LDA run on Fe₂CoNiB₂ (Fmm2), +2.25% biaxial strain parallel to (001) finished: maximum distance from Fe to its first-shell neighbors = 2.673 angstrom, strain component in the direction normal to (001) = -1.950 %
vdW-DF run on Ga₅AlAs₅Sb (P3m1) (remark: doubtful: it includes the strain energy of another functional's geometry) finished: ΔE_f = -0.29 eV per atom